W (space group Im-3m), in tension along [110], other stresses relaxed by DFT-r2SCAN -> transverse strain along [001] at 15% tensile strain -2.9 %, transverse strain along [001] at 17.5% tensile strain -3.4 %, transverse strain along [001] at 20% tensile strain -3.8 %
antipolar Pbca Hf0.5Zr0.5O2 co-doped with 6.25% La and 6.25% Ga on the cation sublattice and charge-compensated by 3.12% vacancies on the O sublattice, stress-free, Hf14Zr14La2Ga2O62 SQS supercell, one configuration by HSE06 on r2SCAN+rVV10 geometries (remark: not checked against measurements) -> theoretical energy band gap (counting any defect levels) 5.31 eV
MoO2Cl(a) → MoO2(a) + Cl(a) on the Mo(321) facet by optB88-vdW//rev-vdW-DF2 (remark: the same calculation in rev-vdW-DF2 missed its lab check) -> barrier height from the adsorbed reactant to the transition state 0.20 eV
Al (space group Fm-3m), free-standing 1.84 nm thick (111) film, 8 atomic layers by DFT-r2SCAN -> relaxed interlayer distance between layers 1 and 2 from the top 2.325 angstrom, relaxed interlayer distance between layers 2 and 3 from the top 2.301 angstrom, relaxed interlayer distance between layers 3 and 4 from the top 2.318 angstrom
(101) face of low cristobalite (SiO2) bearing 4.9 F atoms per nm², etch step (*O)3SiF + HCl(g) → (*O)2SiClF + *OH (HCl breaking the Si-O back bond), supercell cross-section 1.63 nm² by r2SCAN+rVV10 -> outward dipole moment of the cell with the products adsorbed, relative to the unreacted surface 0.21 e Å
yttrium-doped Hf0.5Zr0.5O2, antipolar orthorhombic phase (Pbca), 6.25% of cation sites doped, 1.56% of oxygen sites vacant as compensation, epitaxially strained to the (001) plane of the polar phase at +2% biaxial strain, in its own lowest-energy orientation, single Hf15Zr15Y2O63 SQS by r2SCAN+rVV10 -> O effective coordination number 3.4, average bond distance of O to its bonded neighbors 2.154 angstrom
splitting of SiH3SiH* into SiH3* and SiH* on the NiSi2(111) surface with silicon as the outermost layer by r2SCAN+rVV10//rev-vdW-DF2 (remark: the same calculation in rev-vdW-DF2 missed its lab check) -> barrier height from the adsorbed reactant to the transition state 0.31 eV
isolated neutral Zn–Ru atom pair, lowest electronic state found, relative to the separated-atom limit by scalar-relativistic PBE0 (remark: not checked against measurements) -> two-body interaction energy at 0.7 Å separation 589.6 eV, two-body interaction energy at 0.8 Å separation 347.0 eV, two-body interaction energy at 0.9 Å separation 213.6 eV, two-body interaction energy at 1 Å separation 134.2 eV, two-body interaction energy at 1.1 Å separation 84.86 eV, two-body interaction energy at 1.2 Å separation 54.05 eV
amorphous InGaO_x (In/Ga = 3/1), O atom (bonded to 2 In and 1 Ga; 2.80 Å from the defect) at an O vacancy holding two H (charge 0; as two H on metals; the missing O was bonded to 1 In and 2 Ga; nearest metals Ga at 1.8 Å, In at 2.2 Å, Ga at 2.5 Å, Ga at 2.9 Å and Ga at 3.5 Å) by HSE06 on r2SCAN geometries (remark: such values missed their lab check; a learned potential made the glass) -> ¹⁷O NMR quadrupolar coupling parameter C_Q 4.67 MHz
reaction CH* → C* + H* on Ni/Si-terminated NiSi(111) precovered with 7.8 Si per nm², cell cross-section 1.16 nm^2 by optB88-vdW//rev-vdW-DF2 (remark: the same calculation in rev-vdW-DF2 missed its lab check on clean surfaces' barriers) -> change in transition-state energy from the clean surface, with both energies relative to the gas 0.06 eV
one B atom on free-standing monolayer h-BN with a divacancy, at the transition state for passing through by r2SCAN+rVV10 (remark: changing places with one of the sheet's atoms may be far easier) -> distance along the surface normal from the sheet mid-plane 0.24 angstrom, q_Bader(B) 1.55 e, magnetic moment in the PAW sphere of B 0.15 μB, minimum B(guest)–N(sheet) distance 1.44 angstrom, largest shift in position of a sheet atom 0.38 angstrom, energy penalty for distortion of the host sheet 1.10 eV
isolated neutral Cr–Zn atom pair, lowest-energy state found, classical scattering from the repulsive branch, as a function of c.m. collision energy by scalar-relativistic ωB97M-V (remark: not checked against measurements) -> σ_m at 100 eV 3.50 Å², σ_m at 300 eV 2.07 Å², σ_m at 1000 eV 1.07 Å², σ_m at 3000 eV 0.562 Å²
V_O defect in amorphous In-Zn oxide, In/Zn = 2/1, site-averaged value by HISS (remark: a learned potential made the glass; not checked against measurements) -> lowest single-hop barrier, charge +2, vacancy moving 0.73 eV
amorphous InGaZnO4 (cooled at 270 K/ps), O atom (bonded to 1 In, 1 Ga and 1 Zn at 1.79 to 2.06 Å), defect-free, quenched sample 8 by LAK on r2SCAN geometries (remark: such values missed their lab check; a learned potential made the glass) -> ¹⁷O NMR quadrupolar coupling parameter C_Q 5.32 MHz
amorphous Si3N4 with 4.3×10¹⁴ cm⁻² NH2 and 4.3×10¹⁴ cm⁻² NH, reaction [C5H7O2]* + WCl5 → Cl* + [C5H7O2]WCl4 at a full inhibitor layer of acetylacetone (enol) (bound by Hacac + NH2* → C5H7O2* + NH3; 3.4 per nm²), 10 Pa gas pressure, 1.16 nm² cell by transition-state theory on HSE06-D3(BJ)//r2SCAN+rVV10 (remark: not checked against measurements; a higher saddle may lie on the way; from a constrained structure, not a true saddle; its edge-sharing tetrahedra may be unusually reactive; one patch of a glass that a learned potential made; the slab has a lower form; with estimated vibrations) -> log10 of the site-normalised net rate (s⁻¹) at 250 °C, parallel reactions not considered -29.7, log10 of the site-normalised net rate (s⁻¹) at 400 °C, parallel reactions not considered -22.6, log10 of the site-normalised net rate (s⁻¹) at 550 °C, parallel reactions not considered -18.9
Ba-substituted polar orthorhombic Hf0.25Zr0.75O2 with Ba on 6.25% of cation sites and 3.12% of the O sites vacant to compensate it, no applied stress, random alloy modelled by one Zr23Hf7Ba2O62 SQS, single-domain, axis convention: 1 the longest axis, 3 parallel to P on the fluorite-referenced branch by r2SCAN+rVV10 (remark: not checked against measurements) -> elastic constant C44 84 GPa, elastic constant C55 78 GPa, elastic constant C66 102 GPa